Calculated properties

At the r²SCAN level, Sc2HfZr in R3m shows a mean Bader effective charge Q_B of Sc of 1.01 e, a mean Bader effective charge Q_B of Hf of -1.16 e and a mean Bader effective charge Q_B of Zr of -0.86 e.
According to r2SCAN+U shifted to the HSE06 gap, Na2NiSi4O10 in P-1 has an index of refraction at 589 nm for light polarized almost perpendicular to the ac-plane of 1.57, a principal refractive index at 589 nm (12° from a) of 1.58 and a refractive index at 589 nm at 26° to the c axis of 1.59.